At the PET-OMat-S (machine-learned potential) level, Ta3Nb2VN6 (Pm, monoclinic) shows a formation energy of -1.17 eV/atom.